Relaxed structures from a DFT study of the gas-phase protolysis Pt(CH3)CpCl2 + HCl → PtCpCl3 + CH4

They can include metastable forms and fragments. Learned potentials proposed many of the starting structures.

A free molecule (5 C, 3 Cl, 5 H and 1 Pt atoms, singlet), relaxed in ωB97X-D3(BJ):
14
pbc="F F F"
Pt -0.217 0.712 0.669
C 1.37 -0.429 -0.317
H 2.425 -0.268 -0.102
C 0.501 -1.346 0.345
H 0.77 -1.969 1.199
C -0.819 -1.203 -0.195
H -1.71 -1.742 0.122
C -0.745 -0.221 -1.253
H -1.59 0.151 -1.833
C 0.588 0.261 -1.325
H 0.949 1.055 -1.977
Cl 0.88 2.729 0.865
Cl -2.241 1.795 0.848
Cl -0.16 0.474 2.953

The reactants' complex (6 C, 3 Cl, 9 H and 1 Pt atoms, singlet), relaxed in ωB97X-D3(BJ):
19
pbc="F F F"
Pt -0.688 0.003 -0.26
C -0.639 2.044 -0.016
H -1.312 2.49 -0.755
H -0.984 2.27 1.002
H 0.395 2.378 -0.177
C 1.253 -0.957 0.108
H 2.144 -0.694 -0.46
C 0.809 -0.323 1.304
H 1.279 0.536 1.783
C -0.436 -0.926 1.677
H -1.052 -0.663 2.536
C -0.653 -2.069 0.792
H -1.526 -2.721 0.817
C 0.364 -2.085 -0.158
H 0.442 -2.757 -1.012
Cl -0.519 0.409 -2.543
Cl -2.981 0.233 -0.336
Cl 2.649 1.613 -1.967
H 1.456 1.218 -2.334
